Computed values

- amorphous carbon-doped silicon oxide (SiCOH) with a methyl/Si molar ratio of two thirds (represented by Si27C18O45H54), reaction Si-O + H2 → Si-H + H-O of one molecule with one Si-O bond, minimum encountered when sampling such bonds: r²SCAN+rVV10 (remark: barely checked against measurements; the glass is a bond-switching model; probably about 0.2 eV too low, to judge by coupled cluster on molecules) transition-state energy (relative to the free gas and the empty glass) 2.42 eV
- hydroxylated m-ZrO2(-111) with 4.5 × 10¹⁴ bridging OH/cm², HfCl4 adsorbed on a full inhibitor layer of butanethiol (bound by BuSH + OH* → C4H9S* + H2O; 3.0 per nm²), 1.33 nm² periodic slab model: r²SCAN+rVV10 shortest distance from the molecule's Cl to the surface's Zr 2.64 Å, shortest distance from the molecule's Hf to the surface's O 2.14 Å, shortest distance from the molecule's Hf to an inhibitor's S 2.51 Å, height of the precursor's Hf above the undisturbed layer's top heavy atom -3.4 Å, net Bader charge of the adsorbed molecule -0.19 e